Computed values

gaseous FeCl2(CO)4⁺ (doublet, cation of: tetracarbonyldichloroiron) was studied in B2GP-PLYP-D3(BJ)//ωB97X-D3(BJ), where its electronic energy of the quartet relative to the doublet equals 0.33 eV and its electronic energy of the sextet relative to the doublet equals 0.37 eV.
the reaction SiC* → C* + Si* on Si-terminated NiSi2(111) was studied in rev-vdW-DF2 (remark: not checked against measurements), where its reaction energy E_rxn, non-interacting separate adsorbates equals 0.21 eV.
A substitutional Sr impurity at the Ga site (Sr_Ga) in IGZO in R3m, no. 160 was studied in r2SCAN with HSE06 band edges + a polaron self-interaction correction (remark: the host's gap may be too narrow; this method missed its lab check), where its transition level ε(0/-) measured from the VBM equals 1.03 eV and its transition level ε(0/-) measured down from the CBM equals 2.00 eV.
Within RPBE, Co on Ag's site in Ag in Fm-3m is found to have a local moment of the impurity atom of 1.9 μ_B and a defect-induced change in total magnetic moment of 1.9 μ_B.
Within transition-state theory with Eckart tunneling on ωB97M-V//ωB97X-D3(BJ), the gas-phase silylation Pt(CH3)2(cod) + Si2H6 → Pt(SiH3)(CH3)(cod) + SiH3CH3 (cod: 1,5-cyclooctadiene) (remark: not checked against measurements) is found to have a log₁₀ of the second-order rate constant (cm³ molecule⁻¹ s⁻¹) in the infinite-pressure limit at 100 °C of -25.9, a log₁₀ of the second-order rate constant (cm³ molecule⁻¹ s⁻¹) in the infinite-pressure limit at 200 °C of -23.8, a log₁₀ of the second-order rate constant (cm³ molecule⁻¹ s⁻¹) in the infinite-pressure limit at 300 °C of -22.3 and a log₁₀ of the second-order rate constant (cm³ molecule⁻¹ s⁻¹) in the infinite-pressure limit at 400 °C of -21.3.
Within HISS, interstitial hydrogen in amorphous indium zinc oxide (In:Zn = 1:5) (averaged across sites) (remark: a learned potential made the glass; not checked against measurements; leaves out levels buried in the valence band, so may be too shallow; some of its traps are shallow in r2SCAN, and may ionise in a larger cell) is found to have a filled Kohn-Sham defect level relative to the conduction band minimum (charge -1, as a hydroxyl beside two trapped electrons) of -1.00 eV.
the gas-phase dissociation Mo(O)Et → MoO + C2H5 was studied in r2SCAN-D4//ωB97X-D3(BJ) (remark: not checked against measurements), where its bond dissociation energy (BDE) at 0 K equals 2.56 eV.
the reaction Ta(CH3)Cl* → Ta(CH3)* + Cl* on Si-terminated TaSi2(10-12) was studied in harmonic transition-state theory on r2SCAN+rVV10//rev-vdW-DF2 (remark: the same calculation in rev-vdW-DF2 missed its lab check on barriers), where its log10 k_fwd (s⁻¹) at 200 °C equals 4.9, its log10 k_fwd (s⁻¹) at 300 °C equals 6.5, its log10 k_fwd (s⁻¹) at 400 °C equals 7.6 and its log10 k_b (s⁻¹ per site, unit coverages) at 300 °C equals 8.1.
Within HSE06 + Boltzmann transport with a constant mean free path, TaBe2 in Fd-3m (r2SCAN structure) (remark: the same calculation in r2SCAN missed its lab check; the mean Hall coefficient's sign depends on the scattering that is assumed) is found to have an ordinary R_H at 295 K (low-field limit, negative if electron-like) of -1.13 ×10⁻¹⁰ m³/C.
an adsorbed Ru5 cluster on otherwise adsorbate-free wurtzite ZnO(101̄0) (lowest-energy 2D structure, lying flat) was studied in r2SCAN+rVV10 (remark: the flat form isn't level), where its closest Ru···Ru contact within the cluster equals 2.23 Å, its shortest distance to a surface O atom equals 1.89 Å, its Σq_Bader over the cluster atoms equals 0.55 e, its sum of the Hirshfeld spin moments of the cluster atoms equals 0.0 μ_B and its cluster–substrate binding energy excluding the relaxation of the detached cluster (positive = bound) equals 7.10 eV.
gold adatom on a single layer of GaSe in vacuum, with no substrate was studied in rev-vdW-DF2 (remark: not checked against measurements), where its binding energy of the free neutral atom to the sheet (positive if bound) equals 0.91 eV.
A random distribution of Cl on the N sublattice of titanium(III) nitride in Fm3̄m, no. 225 (defect-to-lattice-site ratio 12.0:100, corresponding to 24% of the nitrogen positions) was studied in DFT-PBEsol, where its d_min(Cl–Cl) equals 2.75 Å, its minimum interatomic distance r_min for Cl-N pairs equals 2.73 Å, its minimum interatomic distance r_min for Cl-Ti pairs equals 2.23 Å, its d_min(N–N) equals 2.86 Å, its minimum interatomic distance r_min for N-Ti pairs equals 1.92 Å and its d_min(Ti–Ti) equals 2.44 Å.
The etch step (*C)3Si(OH) + HF(g) → (*C)2SiF(OH) + *CH (HF breaking the Si-C back bond) on 4H-SiC(0001) surface with each topmost Si atom capped by one OH (simulation box with 0.98 nm² in-plane area) was studied in RPBE//r2SCAN+rVV10 (remark: not checked against measurements; on the hexagonally stacked one of this polytype's two terraces), where its energy of adsorption before reaction (negative = favourable) equals -0.18 eV and its product energy minus the sum of the isolated reactant energies equals 2.24 eV.
Within LAK on r2SCAN geometries, an O atom (bonded to 3 In; 2.72 Å from the defect) at an O vacancy holding two H (charge +2; as one H on metal and a hydroxyl; the missing O was bonded to 4 In; nearest metals In at 2.1 Å, In at 2.2 Å, In at 2.7 Å, In at 3.1 Å and In at 3.5 Å) in amorphous In-Zn-O with In:Zn = 2:1 (remark: such values missed their lab check; a learned potential made the glass) is found to have a nuclear quadrupole coupling constant C_Q of ¹⁷O of 4.39 MHz.
A substitutional N impurity at the P site (N_P) in zinc-blende gallium monophosphide in F4̄3m, no. 216 (dopant-favourable growth limit, (Δμ_N, Δμ_P) = (-1.3, -1.05) eV with respect to the elements) was studied in r2SCAN with HSE06 band edges (remark: the defect may not keep this charge in a larger cell; not checked against measurements), where its energy of formation for net charge -2 with the electron chemical potential at the VBM equals 6.26 eV.
Within DFT-r2SCAN, one F atom replacing one O atom in amorphous In-Ga-Zn oxide (In:Ga:Zn atomic ratio 1:1:2) (on a host O site, original nearest neighbours Ga (1.80 Å), Ga (1.88 Å) and Zn (1.96 Å)) (remark: a learned potential made the glass; not checked against measurements; one site in one model; in a larger cell the conduction band may take its electrons) is found to have a transition level ε(+/-) measured down from the CBM of -0.63 eV.